| Formula | Symmetry | Functional | Volume [Å³/atom] |
|---|---|---|---|
| Ti3NbMn4 | C2/m | DFT-PBEsol | 13.0 |